Simulation summary

Calculations on a missing nitrogen atom with 2 added hydrogen atoms near the Si(001)/Si3N4 interface (at a depth of 3.7 Å in amorphous Si3N4 from interface 1) with r²SCAN (remark: one site in one model; the defect moves or rebonds away from this site; not checked against measurements) yield a binding energy (positive if bound) relative to 2 separate atoms of interstitial H 4.3 Å into the amorphous Si3N4 (Fermi level at the CBM of Si) of 1.52 eV.